Computed values

| Crystal | Symmetry | Case | Functional | Result |
|---|---|---|---|---|
| BaPtGe2 | R-3m | - | rSCAN | density of states within about 0.2 eV of the Fermi energy 0.352 states/eV per atom; mean magnitude of the group velocity on the Fermi surface 6.281 10⁵ m/s |
| SnPt2SSe5 | P3m1 | -3.6% biaxial strain in the (0001) plane | HSE06+D3 | length of lattice vector a 3.574 Å; unit cell dimension c 17.88 Å; density ρ 7.855 g/cm³; nearest-neighbor distance averaged over all atoms 2.508 Å; distance from selenium to the closest atom in its first coordination shell 2.460 Å; maximum first-shell Se–neighbour separation r_max 2.640 Å |